Computed values

* Er₂Pt₂In in P4/mbm, No. 127: SevenNet-0 (machine-learned potential) lowest q = 0 optical phonon frequency ν_opt (minus sign if imaginary) 37.30 cm⁻¹
* LiAgMoO₄ in I-4, No. 82: MACE-MPA-0 (machine-learned potential) lowest q = 0 optical phonon frequency ν_opt (minus sign if imaginary) 59.70 cm⁻¹
* NbCo3Te4 in P-43m: PET-OMat-S (machine-learned potential) lowest q = 0 optical phonon frequency ν_opt (minus sign if imaginary) 59.18 cm⁻¹
* Nb₆CuP₂ in P-62m, No. 189: PET-MAD-S 1.6 (machine-learned potential) lowest q = 0 optical phonon frequency ν_opt (minus sign if imaginary) -57.95 cm⁻¹